Computed values

HfReS2Te2 (110) surface (space group Imm2, orthorhombic), 10.5 Å thick layer by PBE => ionisation energy 4.60 eV
Sn4S7Se (space group Cm, monoclinic), two-dimensional structure, 2 monolayers by PBE+D3 (remark: doubtful) => ionisation energy 6.67 eV
ScGe2SbSe5, two-dimensional structure by PBE (remark: doubtful) => ionisation energy 6.18 eV
Ga2Al3P2As3 (010) surface (space group Cm, monoclinic), 4.0 Å thick layer by SCAN => ionisation energy 5.86 eV
GaAl4P5 (11-20) surface (space group R3m, rhombohedral), 7.8 Å thick layer by PBE+D4 => ionisation energy 5.89 eV
Cd2Zn3S3Se2 (11-20) surface (space group R3m, rhombohedral), 7.9 Å thick layer by PBE => ionisation energy 5.95 eV
Ga2SeS, neutral Se vacancy in a sheet, 48-atom cell by LDA => ionisation energy 5.72 eV
ZrSn3Se8 (space group P-3m1, trigonal), two-dimensional structure, 1L nanosheet by LAK => ionisation energy 6.44 eV
ZrTiO4 (100) surface (space group C2/m, monoclinic), 15.4 Å thick layer by PBE => ionisation energy 6.00 eV
BiSbTe3 (space group R3m, rhombohedral), two-dimensional structure, 2 monolayers by r2SCAN+rVV10 (remark: doubtful) => ionisation energy 4.86 eV
monoclinic Ga2S3 (010) surface, 12.8 Å thick layer by PBEsol => ionisation energy 5.93 eV
SrCaH4, (010) film, about 14 Å thick (on the ordered crystal's own axes), with F for the outermost H by PBE => ionisation energy 4.05 eV